Computed values

When a (11-20)-oriented surface of trigonal lanthanum yttrium oxide (LaYO$_3$) (P3m1) (7.6 Å film) is calculated with HSE06@PBE, the IP is 5.34 eV.

When a two-dimensional (2D) nanosheet of orthorhombic aluminum oxychloride (AlOCl) (Pmmn) (3 layers) is calculated with DFT-r2SCAN, the IP is 8.22 eV.